DFT results

formula & case & functional & remark & NQCC C_Q for ¹⁷O [MHz] & asymmetry ηQ of the quadrupole coupling tensor \\
\hline
a-InGaZnO₄ obtained at a quenching rate of 270 K ps⁻¹ & O atom (bonded to 1 In, 1 Ga and 1 Zn; 3.44 Å from the defect) at an O vacancy (charge +2; the missing O was bonded to 3 In and 1 Zn; nearest metals In at 1.8 Å, Zn at 2.2 Å, In at 2.4 Å, In at 2.6 Å and Zn at 3.3 Å) & DFT-r2SCAN & such values missed their lab check; a learned potential made the glass; includes a lasting rearrangement of the glass & 5.16 & 0.73 \\